Simulation summary

LiO2Rh [R-3m], temperature: 300 by Boltzmann equation in PET-MAD, on a structure that the potential relaxed and DFT didn't → MLIP-BTE fraction of phonon thermal conductivity arising from intermode tunneling at 300 K 5.62 %, relative contribution of four-phonon processes to the scattering of heat-carrying modes at 300 K, from the Boltzmann transport equation with a machine-learned potential 31.3 %, phonon mean free path at which the normalized cumulative κ_L reaches 0.5 (BTE with an MLFF, T = 300 K) 6.9 nm, κ_L along a at 300 K (MLIP, BTE) 7.73 W/m·K, lattice thermal conductivity along the b axis at 300 K from the Boltzmann transport equation with a machine-learning potential 7.73 W/m·K, κ_L,c(300 K) from MLIP + phonon BTE 2.97 W/m·K
Ag3Cs2In5Te10 [C2/c], temperature: 300 by Boltzmann equation in PET-MAD, on a structure that the potential relaxed and DFT didn't → MLIP-BTE fraction of phonon thermal conductivity arising from intermode tunneling at 300 K 41.75 %, relative contribution of four-phonon processes to the scattering of heat-carrying modes at 300 K, from the Boltzmann transport equation with a machine-learned potential 15.5 %, phonon mean free path at which the normalized cumulative κ_L reaches 0.5 (BTE with an MLFF, T = 300 K) 24.4 nm, κ_L along a at 300 K (MLIP, BTE) 0.38 W/m·K, lattice thermal conductivity along the b axis at 300 K from the Boltzmann transport equation with a machine-learning potential 0.45 W/m·K, κ_L,c(300 K) from MLIP + phonon BTE 0.22 W/m·K
Be5HgI12 [C2], temperature: 300 by Boltzmann equation in PET-MAD, on a structure that the potential relaxed and DFT didn't → MLIP-BTE fraction of phonon thermal conductivity arising from intermode tunneling at 300 K 35.00 %, relative contribution of four-phonon processes to the scattering of heat-carrying modes at 300 K, from the Boltzmann transport equation with a machine-learned potential 21.0 %, phonon mean free path at which the normalized cumulative κ_L reaches 0.5 (BTE with an MLFF, T = 300 K) 8.7 nm, κ_L along a at 300 K (MLIP, BTE) 0.40 W/m·K, lattice thermal conductivity along the b axis at 300 K from the Boltzmann transport equation with a machine-learning potential 0.17 W/m·K, κ_L,c(300 K) from MLIP + phonon BTE 0.27 W/m·K
B2K2S5 [Pbcn], temperature: 300 by Boltzmann equation in PET-MAD, on a structure that the potential relaxed and DFT didn't → MLIP-BTE fraction of phonon thermal conductivity arising from intermode tunneling at 300 K 53.13 %, relative contribution of four-phonon processes to the scattering of heat-carrying modes at 300 K, from the Boltzmann transport equation with a machine-learned potential 18.4 %, phonon mean free path at which the normalized cumulative κ_L reaches 0.5 (BTE with an MLFF, T = 300 K) 5.1 nm, κ_L along a at 300 K (MLIP, BTE) 0.57 W/m·K, lattice thermal conductivity along the b axis at 300 K from the Boltzmann transport equation with a machine-learning potential 0.40 W/m·K, κ_L,c(300 K) from MLIP + phonon BTE 0.38 W/m·K
AgMnGe2O6 [C2/c], temperature: 300 by Boltzmann equation in PET-OMat, on a structure that the potential relaxed and DFT didn't → MLIP-BTE fraction of phonon thermal conductivity arising from intermode tunneling at 300 K 22.71 %, relative contribution of four-phonon processes to the scattering of heat-carrying modes at 300 K, from the Boltzmann transport equation with a machine-learned potential 13.4 %, phonon mean free path at which the normalized cumulative κ_L reaches 0.5 (BTE with an MLFF, T = 300 K) 9.4 nm, κ_L along a at 300 K (MLIP, BTE) 1.82 W/m·K, lattice thermal conductivity along the b axis at 300 K from the Boltzmann transport equation with a machine-learning potential 2.00 W/m·K, κ_L,c(300 K) from MLIP + phonon BTE 2.36 W/m·K
Al7LaO12 [R-3], temperature: 300 by Boltzmann equation in PET-MAD, on a structure that the potential relaxed and DFT didn't → MLIP-BTE fraction of phonon thermal conductivity arising from intermode tunneling at 300 K 13.64 %, relative contribution of four-phonon processes to the scattering of heat-carrying modes at 300 K, from the Boltzmann transport equation with a machine-learned potential 4.3 %, phonon mean free path at which the normalized cumulative κ_L reaches 0.5 (BTE with an MLFF, T = 300 K) 10.7 nm, κ_L along a at 300 K (MLIP, BTE) 5.97 W/m·K, lattice thermal conductivity along the b axis at 300 K from the Boltzmann transport equation with a machine-learning potential 5.97 W/m·K, κ_L,c(300 K) from MLIP + phonon BTE 7.38 W/m·K
BeO3Si [Ibam], temperature: 300, grain: 20 by Boltzmann equation in PET-MAD, on a structure that the potential relaxed and DFT didn't → MLIP-BTE fraction of phonon thermal conductivity arising from intermode tunneling at 300 K 2.06 %, relative contribution of four-phonon processes to the scattering of heat-carrying modes at 300 K, from the Boltzmann transport equation with a machine-learned potential 10.7 %, phonon mean free path at which the normalized cumulative κ_L reaches 0.5 (BTE with an MLFF, T = 300 K) 80.6 nm, κ_L along a at 300 K (MLIP, BTE) 30.59 W/m·K, lattice thermal conductivity along the b axis at 300 K from the Boltzmann transport equation with a machine-learning potential 22.26 W/m·K, κ_L,c(300 K) from MLIP + phonon BTE 25.27 W/m·K
InP3SnZn [C222], temperature: 300 by Boltzmann equation in PET-MAD, on a structure that the potential relaxed and DFT didn't → MLIP-BTE fraction of phonon thermal conductivity arising from intermode tunneling at 300 K 0.48 %, relative contribution of four-phonon processes to the scattering of heat-carrying modes at 300 K, from the Boltzmann transport equation with a machine-learned potential 18.6 %, phonon mean free path at which the normalized cumulative κ_L reaches 0.5 (BTE with an MLFF, T = 300 K) 407.2 nm, κ_L along a at 300 K (MLIP, BTE) 30.17 W/m·K, lattice thermal conductivity along the b axis at 300 K from the Boltzmann transport equation with a machine-learning potential 35.50 W/m·K, κ_L,c(300 K) from MLIP + phonon BTE 34.38 W/m·K
V2O5 [C2/m], temperature: 300 by Boltzmann equation in PET-MAD, on a structure that the potential relaxed and DFT didn't → MLIP-BTE fraction of phonon thermal conductivity arising from intermode tunneling at 300 K 7.46 %, relative contribution of four-phonon processes to the scattering of heat-carrying modes at 300 K, from the Boltzmann transport equation with a machine-learned potential 15.8 %, phonon mean free path at which the normalized cumulative κ_L reaches 0.5 (BTE with an MLFF, T = 300 K) 12.9 nm, κ_L along a at 300 K (MLIP, BTE) 4.24 W/m·K, lattice thermal conductivity along the b axis at 300 K from the Boltzmann transport equation with a machine-learning potential 8.05 W/m·K, κ_L,c(300 K) from MLIP + phonon BTE 1.86 W/m·K; vs measured: V2O5 (Pmmn): thermal conductivity = 4.4 W/(m K) (298 K)
Al3As2KLi2P2 [I-4m2], temperature: 300 by Boltzmann equation in PET-MAD, on a structure that the potential relaxed and DFT didn't → MLIP-BTE fraction of phonon thermal conductivity arising from intermode tunneling at 300 K 2.71 %, relative contribution of four-phonon processes to the scattering of heat-carrying modes at 300 K, from the Boltzmann transport equation with a machine-learned potential 17.8 %, phonon mean free path at which the normalized cumulative κ_L reaches 0.5 (BTE with an MLFF, T = 300 K) 24.5 nm, κ_L along a at 300 K (MLIP, BTE) 7.18 W/m·K, lattice thermal conductivity along the b axis at 300 K from the Boltzmann transport equation with a machine-learning potential 7.18 W/m·K, κ_L,c(300 K) from MLIP + phonon BTE 1.60 W/m·K
cristobalite-type boron phosphate [I-4], temperature: 300 by Boltzmann equation in PET-MAD, on a structure that the potential relaxed and DFT didn't → MLIP-BTE fraction of phonon thermal conductivity arising from intermode tunneling at 300 K 0.49 %, relative contribution of four-phonon processes to the scattering of heat-carrying modes at 300 K, from the Boltzmann transport equation with a machine-learned potential 9.0 %, phonon mean free path at which the normalized cumulative κ_L reaches 0.5 (BTE with an MLFF, T = 300 K) 41.9 nm, κ_L along a at 300 K (MLIP, BTE) 47.71 W/m·K, lattice thermal conductivity along the b axis at 300 K from the Boltzmann transport equation with a machine-learning potential 47.71 W/m·K, κ_L,c(300 K) from MLIP + phonon BTE 40.64 W/m·K
ordered Sn0.375Ge0.125Si0.5 [P-43m], temperature: 300 by Boltzmann equation in PET-MAD, on a structure that the potential relaxed and DFT didn't → MLIP-BTE fraction of phonon thermal conductivity arising from intermode tunneling at 300 K 0.40 %, relative contribution of four-phonon processes to the scattering of heat-carrying modes at 300 K, from the Boltzmann transport equation with a machine-learned potential 15.9 %, phonon mean free path at which the normalized cumulative κ_L reaches 0.5 (BTE with an MLFF, T = 300 K) 754.0 nm, κ_L along a at 300 K (MLIP, BTE) 48.46 W/m·K, lattice thermal conductivity along the b axis at 300 K from the Boltzmann transport equation with a machine-learning potential 48.46 W/m·K, κ_L,c(300 K) from MLIP + phonon BTE 48.46 W/m·K
Ga3O4 [P2/m], temperature: 300 by Boltzmann equation in PET-MAD, on a structure that the potential relaxed and DFT didn't → MLIP-BTE fraction of phonon thermal conductivity arising from intermode tunneling at 300 K 4.00 %, relative contribution of four-phonon processes to the scattering of heat-carrying modes at 300 K, from the Boltzmann transport equation with a machine-learned potential 8.0 %, phonon mean free path at which the normalized cumulative κ_L reaches 0.5 (BTE with an MLFF, T = 300 K) 37.6 nm, κ_L along a at 300 K (MLIP, BTE) 4.35 W/m·K, lattice thermal conductivity along the b axis at 300 K from the Boltzmann transport equation with a machine-learning potential 10.83 W/m·K, κ_L,c(300 K) from MLIP + phonon BTE 6.73 W/m·K
Cs4NbInP4 [P21212], temperature: 300 by Boltzmann equation in PET-MAD, on a structure that the potential relaxed and DFT didn't → MLIP-BTE fraction of phonon thermal conductivity arising from intermode tunneling at 300 K 20.61 %, relative contribution of four-phonon processes to the scattering of heat-carrying modes at 300 K, from the Boltzmann transport equation with a machine-learned potential 10.7 %, phonon mean free path at which the normalized cumulative κ_L reaches 0.5 (BTE with an MLFF, T = 300 K) 4.2 nm, κ_L along a at 300 K (MLIP, BTE) 0.38 W/m·K, lattice thermal conductivity along the b axis at 300 K from the Boltzmann transport equation with a machine-learning potential 0.27 W/m·K, κ_L,c(300 K) from MLIP + phonon BTE 1.05 W/m·K
Se6TiTl2W2 [P-62m], temperature: 300 by Boltzmann equation in PET-MAD, on a structure that the potential relaxed and DFT didn't → MLIP-BTE fraction of phonon thermal conductivity arising from intermode tunneling at 300 K 3.85 %, relative contribution of four-phonon processes to the scattering of heat-carrying modes at 300 K, from the Boltzmann transport equation with a machine-learned potential 11.5 %, phonon mean free path at which the normalized cumulative κ_L reaches 0.5 (BTE with an MLFF, T = 300 K) 12.8 nm, κ_L along a at 300 K (MLIP, BTE) 2.88 W/m·K, lattice thermal conductivity along the b axis at 300 K from the Boltzmann transport equation with a machine-learning potential 2.88 W/m·K, κ_L,c(300 K) from MLIP + phonon BTE 0.31 W/m·K
Hg3Rb2S2Se2 [Pbcn], temperature: 300 by Boltzmann equation in PET-MAD, on a structure that the potential relaxed and DFT didn't → MLIP-BTE fraction of phonon thermal conductivity arising from intermode tunneling at 300 K 37.04 %, relative contribution of four-phonon processes to the scattering of heat-carrying modes at 300 K, from the Boltzmann transport equation with a machine-learned potential 18.1 %, phonon mean free path at which the normalized cumulative κ_L reaches 0.5 (BTE with an MLFF, T = 300 K) 8.8 nm, κ_L along a at 300 K (MLIP, BTE) 0.45 W/m·K, lattice thermal conductivity along the b axis at 300 K from the Boltzmann transport equation with a machine-learning potential 0.41 W/m·K, κ_L,c(300 K) from MLIP + phonon BTE 0.32 W/m·K
CsHf2Ni3ScTe6 [P31m], temperature: 300 by Boltzmann equation in PET-MAD, on a structure that the potential relaxed and DFT didn't → MLIP-BTE fraction of phonon thermal conductivity arising from intermode tunneling at 300 K 8.61 %, relative contribution of four-phonon processes to the scattering of heat-carrying modes at 300 K, from the Boltzmann transport equation with a machine-learned potential 6.5 %, phonon mean free path at which the normalized cumulative κ_L reaches 0.5 (BTE with an MLFF, T = 300 K) 19.6 nm, κ_L along a at 300 K (MLIP, BTE) 1.48 W/m·K, lattice thermal conductivity along the b axis at 300 K from the Boltzmann transport equation with a machine-learning potential 1.48 W/m·K, κ_L,c(300 K) from MLIP + phonon BTE 0.15 W/m·K
CdCu2S2Se2Sn [Fmm2], temperature: 300 by Boltzmann equation in PET-MAD, on a structure that the potential relaxed and DFT didn't → MLIP-BTE fraction of phonon thermal conductivity arising from intermode tunneling at 300 K 3.00 %, relative contribution of four-phonon processes to the scattering of heat-carrying modes at 300 K, from the Boltzmann transport equation with a machine-learned potential 21.0 %, phonon mean free path at which the normalized cumulative κ_L reaches 0.5 (BTE with an MLFF, T = 300 K) 141.8 nm, κ_L along a at 300 K (MLIP, BTE) 4.03 W/m·K, lattice thermal conductivity along the b axis at 300 K from the Boltzmann transport equation with a machine-learning potential 4.09 W/m·K, κ_L,c(300 K) from MLIP + phonon BTE 4.00 W/m·K
As3Cd3Cu9S13Sn [R3], temperature: 300 by Boltzmann equation in PET-MAD, on a structure that the potential relaxed and DFT didn't → MLIP-BTE fraction of phonon thermal conductivity arising from intermode tunneling at 300 K 41.07 %, relative contribution of four-phonon processes to the scattering of heat-carrying modes at 300 K, from the Boltzmann transport equation with a machine-learned potential 19.5 %, phonon mean free path at which the normalized cumulative κ_L reaches 0.5 (BTE with an MLFF, T = 300 K) 18.6 nm, κ_L along a at 300 K (MLIP, BTE) 0.54 W/m·K, lattice thermal conductivity along the b axis at 300 K from the Boltzmann transport equation with a machine-learning potential 0.54 W/m·K, κ_L,c(300 K) from MLIP + phonon BTE 0.63 W/m·K
Ca2O5Te [Pna21], temperature: 300 by Boltzmann equation in PET-MAD, on a structure that the potential relaxed and DFT didn't → MLIP-BTE fraction of phonon thermal conductivity arising from intermode tunneling at 300 K 61.46 %, relative contribution of four-phonon processes to the scattering of heat-carrying modes at 300 K, from the Boltzmann transport equation with a machine-learned potential 10.4 %, phonon mean free path at which the normalized cumulative κ_L reaches 0.5 (BTE with an MLFF, T = 300 K) 1.7 nm, κ_L along a at 300 K (MLIP, BTE) 1.15 W/m·K, lattice thermal conductivity along the b axis at 300 K from the Boltzmann transport equation with a machine-learning potential 0.94 W/m·K, κ_L,c(300 K) from MLIP + phonon BTE 1.12 W/m·K
CLa2O5 [Cmcm], temperature: 300 by Boltzmann equation in PET-MAD, on a structure that the potential relaxed and DFT didn't → MLIP-BTE fraction of phonon thermal conductivity arising from intermode tunneling at 300 K 8.96 %, relative contribution of four-phonon processes to the scattering of heat-carrying modes at 300 K, from the Boltzmann transport equation with a machine-learned potential 16.4 %, phonon mean free path at which the normalized cumulative κ_L reaches 0.5 (BTE with an MLFF, T = 300 K) 18.5 nm, κ_L along a at 300 K (MLIP, BTE) 3.11 W/m·K, lattice thermal conductivity along the b axis at 300 K from the Boltzmann transport equation with a machine-learning potential 3.22 W/m·K, κ_L,c(300 K) from MLIP + phonon BTE 3.74 W/m·K
AlAuO2 [P63/mmc], temperature: 300 by Boltzmann equation in PET-MAD, on a structure that the potential relaxed and DFT didn't → MLIP-BTE fraction of phonon thermal conductivity arising from intermode tunneling at 300 K 0.42 %, relative contribution of four-phonon processes to the scattering of heat-carrying modes at 300 K, from the Boltzmann transport equation with a machine-learned potential 10.3 %, phonon mean free path at which the normalized cumulative κ_L reaches 0.5 (BTE with an MLFF, T = 300 K) 73.1 nm, κ_L along a at 300 K (MLIP, BTE) 43.58 W/m·K, lattice thermal conductivity along the b axis at 300 K from the Boltzmann transport equation with a machine-learning potential 43.58 W/m·K, κ_L,c(300 K) from MLIP + phonon BTE 41.88 W/m·K
BeAlAsTe [R3m], temperature: 300, grain: 20 by Boltzmann equation in PET-MAD, on a structure that the potential relaxed and DFT didn't → MLIP-BTE fraction of phonon thermal conductivity arising from intermode tunneling at 300 K 0.21 %, relative contribution of four-phonon processes to the scattering of heat-carrying modes at 300 K, from the Boltzmann transport equation with a machine-learned potential 10.9 %, phonon mean free path at which the normalized cumulative κ_L reaches 0.5 (BTE with an MLFF, T = 300 K) 183.3 nm, κ_L along a at 300 K (MLIP, BTE) 58.09 W/m·K, lattice thermal conductivity along the b axis at 300 K from the Boltzmann transport equation with a machine-learning potential 58.09 W/m·K, κ_L,c(300 K) from MLIP + phonon BTE 46.90 W/m·K
Rb3Sb10Sn6TlZn7 [R3c], temperature: 300 by Boltzmann equation in PET-MAD, on a structure that the potential relaxed and DFT didn't → MLIP-BTE fraction of phonon thermal conductivity arising from intermode tunneling at 300 K 43.00 %, relative contribution of four-phonon processes to the scattering of heat-carrying modes at 300 K, from the Boltzmann transport equation with a machine-learned potential 14.0 %, phonon mean free path at which the normalized cumulative κ_L reaches 0.5 (BTE with an MLFF, T = 300 K) 5.5 nm, κ_L along a at 300 K (MLIP, BTE) 0.33 W/m·K, lattice thermal conductivity along the b axis at 300 K from the Boltzmann transport equation with a machine-learning potential 0.33 W/m·K, κ_L,c(300 K) from MLIP + phonon BTE 0.31 W/m·K